Computed values

crystal, space group, functional, formation energy per N atom by the RPA [eV]
Li4BeN2, R-3m, derived from the RPA on formation and cohesion (on PBEsol's orbitals), -2.33
SrMg2N2, P-3m1, derived from the RPA on formation and cohesion (on PBEsol's orbitals), -2.09
Be2BPN4, "I-4, #82", derived from the RPA on formation and cohesion (on PBEsol's orbitals), -2.21
LiSr2AgN2, "P42/mnm, #136", derived from the RPA on formation and cohesion (on PBEsol's orbitals), -1.40
ScNbN2, "P63/mmc, #194", derived from the RPA on formation and cohesion (on PBEsol's orbitals), -3.49
NaBeN, "Cmce, #64", derived from the RPA on formation and cohesion (on PBEsol's orbitals), -2.11
BeGeN2, "Pna21, #33", derived from the RPA on formation and cohesion (on PBEsol's orbitals), -1.44
Sr2CrN3, "P-1, #2", derived from the RPA on formation and cohesion (on PBEsol's orbitals), -1.90
calcium magnesium nitride, "P-3m1, #164", derived from the RPA on formation and cohesion (on PBEsol's orbitals), -2.30
Zn2VN3, Cmc21, derived from the RPA on formation and cohesion (on PBEsol's orbitals), -0.78
Ca3BN3, "P4/mmm, #123", derived from the RPA on formation and cohesion (on PBEsol's orbitals), -2.65
LaB2N3, "Cmc21, #36", derived from the RPA on formation and cohesion (on PBEsol's orbitals), -2.54